PBEsol gives BaPt4Ag (F-43m) a density of 15.13 g/cm³, a mean distance to the nearest neighbour of 2.859 Å, a lattice constant a of 7.664 Å and a mean distance from the Ba site to its 16 nearest neighbours of 3.213 Å.
PBEsol gives Ga8N3As4Sb (P3m1) a volume of 19 Å³ per atom.
rev-vdW-DF2 gives a sheet of AlSe (-2% biaxial strain in its plane) a lowest optical phonon at the zone centre (negative if imaginary) of 59.00 cm⁻¹.
PET-OMat-S (machine-learned potential) gives Tl4CdHgSi2Te8 (P-42m) an energy of formation of -0.3 eV per atom.
r2SCAN+D3(BJ)-ATM predicts that Mg4Sn3S7 (Imm2) (at a pressure of 0.5 GPa) has a volume of 20 Å³ per atom.
r²SCAN predicts that RuCoAg2Al6 (P3m1) (using the RuCoCu2Al6 cell parameters) has a mean distance to the nearest neighbour of 2.417 Å and a mean distance from the Ag site to its 11 nearest neighbours of 2.650 Å.
r2SCANh predicts that Ag15P4S16Cl3 (I-43d) (biaxially strained by +3% in the (110) plane) has a calculated smallest direct gap of 2.375 eV.
EAM (force field) gives Co2Pd3Ni2 (R3m) an elastic constant C44 of 53.35 GPa, a Poisson's ratio (Hill average) of 0.345, a longitudinal speed of sound in a polycrystal of 4.926 km/s, a transverse speed of sound in a polycrystal of 2.396 km/s and an elastic Debye temperature of 341.8 K.